Simulation summary

reaction Rh(CH$_2$CHCH$_2$)$_2$* + H* → Rh(CH$_2$CHCH$_2$)* + CH$_3$CHCH$_2$* on the Al/Rh-terminated RhAl(110) surface / RPBE//rev-vdW-DF2 (remark: this method puts whole depositions too far uphill) / surface reaction energy ΔE, each adsorbate in its own cell -0.38 eV
amorphous oxide with a metal composition of In:Ga:Zn = 3:1:2, O atom (bonded to 2 In, 1 Ga and 1 Zn; 3.94 Å from the defect) at an O vacancy (charge 0; the missing O was bonded to 4 In; nearest metals In at 1.7 Å, In at 2.1 Å, In at 2.2 Å, In at 2.4 Å and Ga at 3.4 Å) / r²SCAN (remark: such values missed their lab check; a learned potential made the glass; includes a lasting rearrangement of the glass; the sign means little, as η is near 1) / ¹⁷O QCC (C_Q) -3.17 MHz / electric field gradient asymmetry parameter 0.99
anatase O$_2$Ti, Y replacing Ti, charge +1, spin 1, about D2d symmetry, nucleus: O with 3 Ti at 1.92 to 1.99 Å, 2.68 Å from the atom with the most spin, mean of 8 alike / PBEsol on HSE06 geometries (remark: a lower, rearranged state exists; the sign means little, as η is near 1) / ¹⁷O nuclear quadrupole coupling e²Qq/h 1.11 MHz
gaseous ZnCl2(OH2), name: aquadichlorozinc / ωB97X-D3(BJ) / net atomic charge of zinc in the Hirshfeld scheme 0.48 e / net charge on each Cl atom from Hirshfeld population analysis -0.34 e / Hirshfeld charge on the aqua ligand 0.19 e
an antiparallel bilayer of PtSe2 sliding from AbC AcB to AbC BaC stacking, under a vertical pressure of 4 GPa, sites lettered from the bottom, anions in capitals / optB86b-vdW (remark: the same calculation in r2SCAN+rVV10 missed its lab check; sensitive to the choice of valence shells) / shear soliton width (Frenkel-Kontorova model) 1.81 nm
β-N$_4$Si$_3$ [P6$_3$/m], Al replacing Si, atoms exchanged with reservoirs of the pure elements / HSE (remark: not checked against measurements) / formation energy with the Fermi level at midgap -0.57 eV / favored charge state for the Fermi level at the gap center -1 e / E$_{form}$ at the VBM (q = 0) 1.71 eV / E$_{form}$ at the VBM (q = -1) 2.32 eV
V_O defect in amorphous In-Ga oxide, In/Ga = 1/2, Δμ = 0 relative to ½O$_2$, E$_F$ = CBM, sample 5 with 180 atoms / HSE (remark: a learned potential made the glass; not checked against measurements) / site-minimum formation energy, charge +2 2.44 eV / site-minimum formation energy, charge 0 2.73 eV
polar orthorhombic (Pca21) ZrO$_2$ with Si on 6.25% of the cation sites, lattice-matched to the polar phase's (001) plane under -2% biaxial strain, own minimum-energy orientation, cation disorder from a single Zr$_{30}$Si$_2$O$_{64}$ SQS / r²SCAN (remark: not checked against measurements) / relative energy with respect to the ferroelectric Pca2_1 film -1.6 meV per formula unit
amorphous oxide with a metal composition of In:Ga:Zn = 1:3:6, O atom (bonded to 2 In, 1 Ga and 1 Zn; 2.69 Å from the defect) at interstitial H (charge -1; as H on metal; nearest metals Zn at 1.7 Å, In at 1.8 Å, In at 2.7 Å, Zn at 3.3 Å and In at 3.4 Å) / r²SCAN (remark: not checked against measurements; a learned potential made the glass; usually not the lowest form at this charge; without the cell's charged background, about 0.2 eV higher per unit of positive charge; with the core hole its sign may differ) / initial-state oxygen 1s core-electron binding energy minus its mean value in the film without defects -0.36 eV / O 1s binding energy shift without final-state effects, relative to the same atom in the absence of the defect -0.26 eV
an antiparallel bilayer of SnS2 midway between AbC AcB and AbC BaC stacking, under a vertical pressure of 2 GPa, sites lettered from the bottom, anions in capitals / optB86b-vdW (remark: not checked against measurements; sensitive to the choice of valence shells) / enthalpy relative to the AbC AcB stacking configuration 38.61 meV per unit cell / perpendicular distance between facing atomic planes of neighbouring layers 2.803 Å
gaseous MoCp(CO)3⁺, singlet, cation of: tricarbonyl(cyclopentadienyl)molybdenum / B2GP-PLYP-D3(BJ)//ωB97X-D3(BJ) / singlet–triplet electronic energy gap (E$_T$ − E$_S$) 0.30 eV
the gas-phase dissociative ionization e⁻ + IrCp → Ir⁺ + Cp + 2 e⁻ / CCSD(T)//ωB97X-D3(BJ) (remark: not checked against measurements; a large triples correction; includes a large, rough spin-orbit shift; a ground state's spin is unsure) / thermochemical threshold at 0 K 11.70 eV
a-InGaZnO$_4$ at a low density of 4.75 g/cm³, Ga atom (bonded to 4 O at 1.76 to 1.89 Å), melt-quench model no. 5, without defects / r²SCAN (remark: such values missed their lab check; a learned potential made the glass; the sign means little, as η is near 1) / ⁷¹Ga quadrupolar coupling constant C_Q -26.2 MHz / electric field gradient asymmetry parameter 0.99
gas-phase reaction BCl2(OtBu) → BCl2 + OtBu / a collision-limit estimate on PBE0-D3(BJ) (remark: not checked against measurements) / log10 of the upper limit to the high-pressure-limit rate constant (s⁻¹) at 200 °C -40.1 / log10 of the upper limit to the high-pressure-limit rate constant (s⁻¹) at 300 °C -29.7 / log10 of the upper limit to the high-pressure-limit rate constant (s⁻¹) at 400 °C -22.3
reaction Me-amd* → CH3NC(CH3)NCH2* + H* on IrAl(110), Me-amd: N,N'-dimethylacetamidinate / non-spin-polarized r²SCAN+rVV10//rev-vdW-DF2 (remark: the same calculation in rev-vdW-DF2 missed its lab check; these minima needn't be the lowest) / E$_a$,fwd (from the adjacent pre-TS minimum) 0.515 eV / E$_{TS}$ − E(local minimum just after the TS) 0.729 eV
vacancy-compensated Ca-doped Pca2₁ HfO$_2$, Ca on 3.12% of cation sites and vacancies on 1.56% of O sites, film orientation (111), biaxial strain -2%, one Hf$_{31}$CaO$_{63}$ SQS, switching path: uniform, via Pbcm, oxygen through the cation planes / GGA-PBEsol (remark: not checked against measurements) / polarization switching barrier 149.6 meV per formula unit / energy of the switched state relative to the initial state, with the dopant sites unchanged 0.4 meV per formula unit / P$_{sp}$ (half the switching charge along c) 64.9 μC/cm²
CH$_2$-bridged OSG (SiCOH) with CH$_2$ at 25% of the bridging sites (modeled as Si$_{32}$C$_{16}$O$_{48}$H$_{32}$), one NH3 molecule, one cell's bottleneck site, center-to-nearest-atom distance 0.84 Å in the unperturbed glass, closest contact pair H/H at 1.97 Å, evaluated at the saddle point / r²SCAN+rVV10 (remark: the glass is a bond-switching model; what the saddle joins is unconfirmed; a lower path may be missing; the top is approximate, as no saddle converged) / 7th highest harmonic normal-mode frequency of the gas species with the glass network fixed 470 cm-1 / 8th highest harmonic normal-mode frequency of the gas species with the glass network fixed 330 cm-1 / 9th highest harmonic normal-mode frequency of the gas species with the glass network fixed 260 cm-1 / 10th highest harmonic normal-mode frequency of the gas species with the glass network fixed 200 cm-1 / 11th highest harmonic normal-mode frequency of the gas species with the glass network fixed 150 cm-1
an isolated pair of neutral Mg and K atoms, lowest electronic state found, relative to the separate atoms / scalar-relativistic PBE0 (remark: not checked against measurements) / V(r = 0.9 Å) 101.1 eV / V(r = 1 Å) 72.74 eV / V(r = 1.1 Å) 51.49 eV / V(r = 1.2 Å) 36.09 eV / V(r = 1.3 Å) 25.35 eV / V(r = 1.4 Å) 18.04 eV
V_O+2H complex in a-InZnO (In:Zn = 1:2) / HISS (remark: a learned potential made the glass; not checked against measurements) / site-to-site standard deviation of the lowest H hopping barrier, metal-to-metal hops, q = 0 0.35 eV
bare Rh(111) surface, Co atom (in C6H5CoO; bonded to 6 C, and to 2 Rh of the surface) of the adsorbed product of the step CoCp(CO)2 → Co(C5H5)(CO)* + CO*, coverage = 1.01/nm2 / r²SCAN+rVV10 (remark: the product may have lower forms) / Co-C bond length (min) 1.82 Å / length of the longest cobalt–carbon bond 2.08 Å / d$_{min}$(Co_ads–Rh_surf) 2.40 Å / largest Co(adsorbate)–Rh(surface) bond distance 2.59 Å / z − z(top heavy atom of the adsorbate-free surface) 2.0 Å
amorphous indium-zinc oxide (1:1 In:Zn), O atom (bonded to 4 In; 3.37 Å from the defect) at interstitial H (charge -1; as H on metal; nearest metals Zn at 1.7 Å, Zn at 1.8 Å, In at 2.2 Å, Zn at 3.3 Å and Zn at 3.3 Å) / LAK on r²SCAN geometries (remark: such values missed their lab check; a learned potential made the glass; usually not the lowest form at this charge; includes a lasting rearrangement of the glass) / ¹⁷O QCC (C_Q) 1.27 MHz
reaction [RuCl2(CO)3]2(g) + 10 SiH3Cl(g) → Ru2Si3(s) + 7 SiCl2(g) + 6 CO(g) + 15 H2(g) / ωB97M(2) with measured sublimation enthalpies and rev-vdW-DF2's formation energy of the solid (remark: the same calculation in ωB97M-V missed its lab check) / ΔH$_{rxn}$(298 K) 8.67 eV
aqueous conversion of [GeCl(H2O)2]⁺ (trigonal pyramidal, singlet) to [GeCl(H2O)4]⁺ (square pyramidal, singlet), equation balanced using liquid H2O / r²SCAN-D4/SMD//B3LYP-D4 with no outer waters (remark: not checked against measurements) / standard free energy change ΔG° at 25 °C 19.2 kJ/mol
near-interface V_N, Si$_3$N$_4$ on the polar faces of GaN, 1.4 Å into the amorphous Si3N4 from interface 2, the N face, (000-1), of GaN against Si3N4, total charge +1, reaction: the N vacancy + H2 → 2 H on its cations / r²SCAN + harmonic transition-state theory (remark: one path at one site in one model; the bonds that change differ from those named; the reactants have a lower arrangement; only H's modes are counted; no tunnelling; not checked against measurements) / KIE (k$_H$/k$_D$) of the forward reaction at 125 °C 1.9 / KIE (k$_H$/k$_D$) of the forward reaction at 400 °C 1.8
polar orthorhombic (Pca21) HfO2 with Mg on 3.12% of the cation sites and compensating vacancies on 1.56% of the O sites, stress-free, one quasi-random Hf31MgO63 cell / HSE (remark: not checked against measurements) / average high-frequency dielectric constant ε$_∞$ 4.35
AsB [F$\bar{4}$3m], (111) coherent twin boundary, rotation twin, electron density of 2×10²⁰ /cm³ in the conduction band / LDA on r²SCAN geometries (remark: not checked against measurements) / fault energy per unit area 3.6 mJ/m²
CsCl-type CdY, after r2SCAN structural relaxation / r²SCAN + SOC / average Fermi velocity 4.98 ×10⁵ m/s
amorphous form of Ga$_2$O$_3$, Ga atom (neighbours O at 1.82, 1.83 and 1.93 Å; nearest metal Ga at 2.90 Å; 2.63 Å from the defect) with the most spin in its sphere at interstitial H (charge 0; as a hydroxyl; nearest metals Ga at 2.4 Å, Ga at 2.6 Å, Ga at 2.6 Å, Ga at 3.2 Å and Ga at 3.2 Å) / r²SCAN (remark: not checked against measurements; a learned potential made the glass; this method's Ga and In couplings were 30 to 70% too small in two measured radicals; the isotropic part lacks core polarization; this form is never the stable one in HSE06) / A$_{iso}$(⁶⁹Ga) 2390 MHz / smallest-magnitude principal value of the ⁶⁹Ga hyperfine tensor 2317 MHz / ⁶⁹Ga hyperfine principal value (intermediate in magnitude) 2320 MHz / largest-magnitude principal component of the gallium-69 hyperfine interaction 2532 MHz
layered hexagonal phase of GaN with an yttrium cation fraction of 16.7%, constrained to stay flat, epitaxial constraint: wurtzite-phase (0001), biaxial strain +3%, single quasirandom configuration, Ga$_{40}$Y$_8$N$_{48}$ / r²SCAN+rVV10 (remark: not checked against measurements) / cell length a 3.383 Å / c lattice parameter 4.825 Å
clean Si(001)-(2×1), reaction AsH3(g) → AsH2* + H* (dissociative adsorption; AsH2 goes to the Si atom and H to the Sn atom) at the two atoms of one dimer (bare Si and bare Sn), cell cross-section 2.36 nm² parallel to the surface / rev-vdW-DF2//r²SCAN+rVV10 (remark: not checked against measurements) / pre-reaction adsorption energy, negative when bound -0.97 eV / overall reaction energy, from the separated reactants to the product -1.43 eV
reaction of adsorbed SiI with adsorbed H to give adsorbed HI and adsorbed Si on the Si-terminated (110) surface of Mo$_5$Si$_3$ / harmonic transition-state theory on RPBE//rev-vdW-DF2 / log10 of the forward rate constant in s⁻¹ at 200 °C, per site at unit coverages -6.3 / log10 of the forward rate constant in s⁻¹ at 300 °C, per site at unit coverages -2.9 / log10 of the forward rate constant in s⁻¹ at 400 °C, per site at unit coverages -0.4 / log10 of the site-normalized backward rate constant in s⁻¹ at unit coverages, 300 °C 11.9
gas-phase ion-pair formation e⁻ + GeCl2(OtBu) → GeCl(OtBu)⁺ + Cl⁻ + e⁻ / r²SCAN-D4//ωB97X-D3(BJ) (remark: not checked against measurements) / thermochemical threshold at 0 K 7.50 eV